Calculated properties

According to LDA+SOC, a (001) slab of indium monoselenide (~9 Å thick, outermost In replaced by Al) has a density of states within about 0.2 eV of the Fermi level of 0.510 states/eV per atom.
According to r²SCAN, neutral Cu_i in Cs2 Na1 O4 V1 (space group P2_1/m, #11) (periodic cell with 32 atoms) has a largest shift of a host atom of 1.131 Å.
At the MACE-MPA-0 (machine-learned potential) level, Ni9HfTi8 (space group P31m) shows an elastic Debye temperature of 257.4 K.
According to PBEsol+DMFT, χ-Fe5C2 (001) (7.3 Å slab) has a largest lasting moment of a d shell in the paramagnet of 2.284 μB and a largest instantaneous moment of a d shell of 2.621 μB.
According to GGA-PBEsol, Cl4 F2 K2 Ru1 (space group C2/m, #12) has a largest spin moment on one atom of 1.198 μB.
At the sX-LDA level, Ge1 In2 S1 (110) (space group I-42d, #122) (8.5 Å slab) shows an ionization energy of 5.05 eV.
At the r²SCAN level, neutral Y_In (next to 6 Pd) in In1 Pd1 Pt1 Y1 (space group P-3m1, #164) (periodic cell with 32 atoms) shows a density of states within about 0.4 eV of the Fermi level of 0.485 states/eV per atom.
According to r2SCAN+SOC, Ge_Sn (site 4 of 4) in Mg2 Sn4 Sr1 (space group P-1, #2) (1-in-16 replacement) (remark: doubtful: it includes the strain energy of another functional's geometry) has a substitution energy of 0.09 eV.